H interstitial in amorphous In-Si-O (In:Si = 14:1), q = +1, H attached to an O that binds In at 2.11 Å, 2.24 Å and 2.51 Å, with the second-nearest O 1.53 Å from H by r2SCAN (remark: a learned potential made the glass; this method's wavenumbers just missed their lab check) → harmonic O–H stretch wavenumber 2647 cm^-1, O–H distance 1.019 Å, net Bader charge of H 0.63 e